First-principles data

When an O atom (bonded to 1 In and 2 Zn; to 2 In and 2 Zn without the defect; 2.57 Å from the defect) at an O vacancy (charge +2; the missing O was bonded to 2 In and 1 Ga; nearest metals In at 2.5 Å, In at 2.6 Å, Ga at 2.6 Å, Ga at 3.2 Å and Zn at 3.2 Å) in a-InGaZnO$_{4}$ (cooling rate 3 K/ps) is calculated with HSE06 on r²SCAN geometries (remark: such values missed their lab check; a learned potential made the glass), the ¹⁷O quadrupole coupling constant (C_Q) is 4.30 MHz.